Computed values

Within OFR2, Ga incorporated on the Zn sublattice (Ga_Zn) (site 4 of 4) in ordered ZnS0.25Te0.75 [P3m1] (substituted fraction x = 1/16) (remark: doubtful: it includes the strain energy of another functional's geometry) is found to have a ΔE_sub of 1.21 eV. Within HSE, Zn incorporated on the Ga sublattice (Zn_Ga) (site 3 of 4) in In3Ga4P5As2 [R3m] (substituted fraction x = 1/12) (remark: doubtful: it includes the strain energy of another functional's geometry) is found to have a ΔE_sub of 0.94 eV. N incorporated on the O sublattice (N_O) (site 4 of 4) in Ba2Nb5O9 [P4/mmm] (substituted fraction x = 1/18) was studied in HSE (remark: doubtful: it includes the strain energy of another functional's geometry), where its ΔE_sub equals 2.53 eV. In incorporated on the Pb sublattice (In_Pb) (site 1 of 3) in Pb5SnTe6 [P-3m1] (substituted fraction x = 1/15) was studied in GGA-PBEsol (remark: doubtful), where its ΔE_sub equals 0.39 eV. Si incorporated on the Ge sublattice (Si_Ge) in Y2GeMoO8 [I-4] (substituted fraction x = 1/4) was studied in HSE (remark: doubtful: it includes the strain energy of another functional's geometry), where its ΔE_sub equals -3.11 eV. Cd incorporated on the Ca sublattice (Cd_Ca) (14-fold site) in Ca9Sn3O2 [P-3m1] (substituted fraction x = 1/18) was studied in PBEsol+D3(BJ) (remark: doubtful: it includes the strain energy of another functional's geometry), where its ΔE_sub equals 2.07 eV. Ba incorporated on the La sublattice (Ba_La) (20-fold site) in LaCo4B [P6/mmm] (substituted fraction x = 1/6) was studied in HSE (remark: doubtful: it includes the strain energy of another functional's geometry), where its ΔE_sub equals -1.27 eV. Within HSE, Br incorporated on the S sublattice (Br_S) (next to 1 Ag, 2 In and 1 Sn) in AgIn3Sn2S8 [R3m] (substituted fraction x = 1/16) is found to have a ΔE_sub of -0.53 eV. Within HSE, substitutional Zn (Zn_Al) (site 1 of 2) in Al [P4132] (substituted fraction x = 1/40) (remark: doubtful: it includes the strain energy of another functional's geometry) is found to have a ΔE_sub of 0.18 eV. Within HSE, Hf incorporated on the Lu sublattice (Hf_Lu) in Lu3Au3Sb4 [I-43d] (substituted fraction x = 1/12) (remark: doubtful: it includes the strain energy of another functional's geometry) is found to have a ΔE_sub of 2.32 eV. Within GGA-PBEsol, Mn incorporated on the Ga sublattice (Mn_Ga) in CrPt6Ga [P4/mmm] (substituted fraction x = 1/4) is found to have a ΔE_sub of 0.48 eV. Within HSE, Bi incorporated on the S sublattice (Bi_S) (next to 1 Co and 3 Ni) in FeCoNi4S8 [I-4m2] (substituted fraction x = 1/16) is found to have a ΔE_sub of 0.97 eV. Na substituting for Zr in Zr6PtPd [Pm-3] (1 in 24) was studied in r²SCAN, where its ΔE_sub equals 2.27 eV. Within HSE, Cu incorporated on the Ag sublattice (Cu_Ag) in BeAg2SnTe4 [I-42m] (substituted fraction x = 1/8) (remark: doubtful: it includes the strain energy of another functional's geometry) is found to have a ΔE_sub of -0.09 eV. S incorporated on the O sublattice (S_O) (site 1 of 2) in CaNi4O8 [R-3m] (substituted fraction x = 1/16) was studied in r2SCAN+rVV10 (remark: doubtful: it includes the strain energy of another functional's geometry), where its ΔE_sub equals 1.07 eV. Se incorporated on the N sublattice (Se_N) (next to 3 Nb and 3 Ta) in Ta2Nb3CN4 [P-6m2] (substituted fraction x = 1/16) was studied in HSE, where its ΔE_sub equals 3.91 eV.